Calculated properties

According to GGA-PBEsol, MgNb2Pt9 (P4/mmm) has a lowest optical phonon at the zone centre (negative if imaginary) of 64.47 cm⁻¹. According to PET-MAD-S 1.6 (machine-learned potential), MgPb2S6Sn3 (C2/m) has a lowest optical phonon at the zone centre (negative if imaginary) of -69.69 cm⁻¹.